Calculated properties

When the gas-phase reaction NbBr4 → NbBr3 + Br is calculated with PBE0-D3(BJ), the r(Nb-Br), leaving ligand, reactant geometry is 2.410 angstrom, the total Mayer-Wiberg bond order to the leaving ligand is 1.09, the relaxed force constant of the bond that breaks is 227 N/m, the atoms-in-molecules (AIM) charge on the leaving ligand in the reactant is -0.48 e and the ΔE_elec for dissociation into unrelaxed fragments is 384 kJ/mol.

We ran LAK on r²SCAN geometries on a Ga atom (bonded to 4 O at 1.82 to 1.98 Å) in amorphous InGaZnO4 (a-InGaZnO4) (pristine, quenched model 5) (remark: such values missed their lab check; a learned potential made the glass) and found that its ⁷¹Ga quadrupolar coupling constant C_Q is 27.0 MHz.

We ran r²SCAN+rVV10 on BF3 on the fully Si–H terminated 4H-SiC(0001) surface (coverage 1.02 × 10¹⁴ cm⁻², molecular state) (remark: not checked against measurements) and found that its ΔE_ads (negative means binding) is -0.18 eV.

When a free-standing Hf0.5Zr0.5O2 slab (parent phase: polar orthorhombic Pca21, orientation: (110), cation layers: 8) (polar axis along c, alternating Hf and Zr planes, 3 HCl adsorbed per 37 Å² surface cell on each side) is calculated with r²SCAN+rVV10 (remark: not checked against measurements), the polar displacement in the middle of the film as a fraction of the bulk value, along the bulk displacement direction is 89 %, the absolute in-plane polar displacement of the cations with respect to the anions at mid-film is 0.257 angstrom and the abs. OOP polar displacement, cations vs. anions, film center is 0.000 angstrom.

When the reaction O-WF5* + H → O-WF4* + HF (ligand's removal by a hydrogen atom; following O-H* + WF6 → O-WF5* + HF; the grafted W is bonded to one O of the surface) on α-cristobalite SiO2(101) surface with 4.9 single silanol groups/nm² (periodic cell with a 1.63 nm² cross section) is calculated with rev-vdW-DF2//r²SCAN+rVV10 (remark: not checked against measurements; no other adsorption site was searched), the ΔE_ads of the pre-reaction complex (negative when bound) is -0.04 eV.

We ran DFT-PBEsol on perovskite BaTiO3 ((001) film at -2% biaxial strain, space group P4mm, pseudocubic axes a ≤ b) (remark: not checked against measurements; the cell is polar, so this may be a frozen ferroelectric's response) and found that its polarization estimated from nominal ionic charges is 25.7 μC cm⁻².

We ran HSE06-D3//r²SCAN+rVV10 on Hf(NMe2)4 adsorbed on β-Si3N4(0001) with 6.0 OH and 6.0 NH per nm² (coverage 0.67 per nm², reacted: HfC8H25N4 (with H from the surface, on O)) (remark: not checked against measurements; the surface is metastable, as it has a lower form; other products may be lower) and found that its adsorption energy of the reacted state relative to the gas-phase molecule (negative if exothermic) is -2.07 eV.

When the reaction AlCl* + H* → Al* + HCl* on Al/Sc-terminated Al3Sc(111) is calculated with rev-vdW-DF2 (remark: this method puts whole depositions too far uphill), the reaction energy at infinite separation of the adsorbed species is 1.73 eV.

When the isolated neutral B–Ag diatomic system (lowest state found, E(AB) − E(A) − E(B)) is calculated with scalar-relativistic Hartree-Fock (remark: not checked against measurements), the interaction potential at an internuclear distance of 1.5 Å is 3.715 eV, the interaction potential at an internuclear distance of 1.6 Å is 2.229 eV and the interaction potential at an internuclear distance of 1.8 Å is 0.512 eV.

When dissociative electron attachment to gas-phase CCl2Br yielding Br⁻ and CCl2 is calculated with CCSD(T)//ωB97X-D3(BJ) (remark: not checked against measurements), the Eth (thermochemical, 0 K) is -1.14 eV.

When the molecular O2 interstitial defect in a-In2O3 (cavity-adjacent position occupied in the 0 charge state by spin-triplet O2, both O atoms uncoordinated by metal) is calculated with HSE06 (relaxed in HSE06) (remark: a learned potential made the glass; not checked against measurements, and a related check on crystals missed; one site in one model), the acceptor level (-1/0) below Ec is 0.36 eV.

We ran HSE06 on r²SCAN geometries on an O atom (neighbours Ga at 1.89 Å (which has 3 O), Ga at 1.91 Å (4 O), Zn at 2.07 Å (4 O), In at 2.48 Å (6 O); 3.22 Å from the defect) at an O vacancy (charge +1; the missing O was bonded to 2 Ga and 1 Zn; nearest metals Ga at 1.7 Å, Zn at 2.9 Å, Ga at 3.0 Å, Ga at 3.1 Å and Ga at 3.3 Å) in non-crystalline In–Ga–Zn oxide with [In]:[Ga]:[Zn] = 1:3:2 (remark: a learned potential made the glass; this form is never the stable one in HSE06) and found that its local s spin magnetization inside the PAW sphere is 0.006 electrons and its p spin population ρp inside the atom's PAW sphere is 0.048 electrons.

We ran collision-limit rate theory on PBE0-D3(BJ)//ωB97X-D3(BJ) on the gas-phase ligand exchange Ni(CH2CHCH2)Cp + Al(CH3)3 → Ni(CH3)Cp + Al(CH2CHCH2)(CH3)2 (remark: not checked against measurements; no saddle was found, and the real rate may be far lower; needs a change of spin, so may be far slower) and found that its upper limit of log10 of the reaction rate constant in cm³ per molecule per second (S = 1 pathway, 100 °C, P → ∞) is -20.5, its upper limit of log10 of the reaction rate constant in cm³ per molecule per second (S = 1 pathway, 200 °C, P → ∞) is -17.6, its upper limit of log10 of the reaction rate constant in cm³ per molecule per second (S = 1 pathway, 300 °C, P → ∞) is -15.7 and its upper limit of log10 of the reaction rate constant in cm³ per molecule per second (S = 1 pathway, 400 °C, P → ∞) is -14.4.

When gaseous SiH3(OEt) (name: ethoxysilane) is calculated with B2GP-PLYP-D3(BJ)//ωB97X-D3(BJ) (remark: not checked against measurements), the first vertical ionization energy is 10.62 eV and the adiabatic ionisation potential (AIP) is 9.95 eV.

We ran LAK ΔSCF on r²SCAN geometries on an In atom (neighbours O at 2.11, 2.15, 2.17, 2.20, 2.32 and 2.32 Å; nearest metal Zn at 3.11 Å) in amorphous In-Ga-Zn oxide (In:Ga:Zn = 1:1:2) (defect-free, quenched sample 4) (remark: not checked against measurements; a learned potential made the glass) and found that its indium 3d core-level binding energy minus its mean value in the film without defects is -0.01 eV.

When the reaction SiH4(g) → SiH3* + H* (dissociative adsorption) at two neighbouring rebonded atoms at a step's foot (bare Si and bare Si) on clean silicon (001) 2×1 surface with SB steps of the rebonded type (4.73 nm² slab cell) is calculated with r²SCAN+rVV10 (remark: not checked against measurements; a structure isn't fully relaxed; the steps were kept buckled, though a level form with spins is lower in some methods), the reaction energy from separated reactants to product is -2.44 eV.

When a surface Mo atom (bonded to 10 Mo, and to O of the adsorbate; level with the adsorbate-free surface's top heavy atom; one of 3 alike) beside intact adsorbed tBuCOOH on bare Mo(110) (coverage 0.89 per nm²) is calculated with r²SCAN on r²SCAN+rVV10 geometries, the Bader charge on Mo in the ground state is 0.20 e, the net Bader charge of the core-ionized molybdenum atom, core-hole charge included is -0.23 e and the range of initial-state Mo 3d5/2 core-level shifts among like atoms (max − min) is 0.09 eV.

We ran RPBE//r²SCAN+rVV10 on the reaction Cl* + H* → HCl(g) (recombinative desorption) at neighbouring atoms of two dimers in one row (Ge-Cl and Ge-H) on otherwise clean Si(001)-2×1, with its top layer of Ge (2.36 nm² cell) (remark: not checked against measurements) and found that its net reaction energy to the desorbed, separated products is 1.14 eV, its reaction energy to the adsorbed products, before desorption is 1.12 eV and its E_des of the gaseous product is 0.02 eV.

When the reaction PF3* → PF2* + F* on Ir(111) is calculated with RPBE//rev-vdW-DF2 (remark: not checked against measurements), the reaction energy at infinite separation of the adsorbed species is 0.67 eV.

When the gas-phase dissociative ionization e⁻ + SiMe2(NEtMe) → SiMe(NEtMe)⁺ + CH3 + 2 e⁻ is calculated with ωB97M-V//ωB97X-D3(BJ) (remark: not checked against measurements), the Eth (thermochemical, 0 K) is 9.44 eV.

When the initial uptake of bis(ethylcyclopentadienyl)ruthenium after the inhibitor hexamethyldisilazane (100 Pa; a layer with a one-molecule gap in each cell wherever it stays) on bare TiN(100) versus amorphous Si3N4 with 4.3 NH2 and 4.3 NH per nm² (precursor at 10 Pa) is calculated with transition-state theory on optB88-vdW//r²SCAN+rVV10 (no better than guessing on published processes) (remark: r2SCAN+rVV10 missed its lab check on sticking probabilities; first steps on ideal surfaces, not a film's selectivity; one patch of a glass that a learned potential made; the slab has a lower form; this approach missed its lab check on selectivity; uptake on Si3N4 is rough; uptake on TiN(100) is rough), the decimal log of the ratio of uptake rates on TiN(100) and on Si3N4 at 150 °C is 20.2, the decimal log of the ratio of uptake rates on TiN(100) and on Si3N4 at 250 °C is 16.8 and the decimal log of the ratio of uptake rates on TiN(100) and on Si3N4 at 350 °C is 14.2.

When polar orthorhombic HfO2 (space group Pca2_1) with 12.5% of the cations replaced by Gd and 12.5% by Ta (no applied stress, one quasirandom Hf24Gd4Ta4O64 supercell, single-domain homogeneous reversal, Pbcm-mediated, O crossing from one side of the cation planes to the other) is calculated with DFT (r2SCAN) (remark: not checked against measurements), the polarization reversal barrier is 151.8 meV per formula unit, the energy of the polarization-reversed state with respect to the starting state, for a fixed dopant arrangement is 0.5 meV per formula unit and the switched charge density along c divided by two (Ps) is 69.2 μC cm⁻².

We ran DFT (r2SCAN) on halite-type Al0.67Sc0.33N with boron replacing 4.17% of the host cations (zero pressure, one Al30Sc16B2N48 SQS) (remark: not checked against measurements) and found that its a-axis length is 4.229 angstrom.

When a C atom (bonded to 3 H and N; one of 6 alike) of intact adsorbed HfCp(NMe2)3 on clean (110) surface of tungsten (at a coverage of 0.88/nm²) is calculated with r²SCAN ΔSCF on r²SCAN+rVV10 geometries (remark: its lab check passed, but had no case like this), the Fermi-referenced C 1s XPS binding energy calibrated to a single measured peak is 285.57 eV.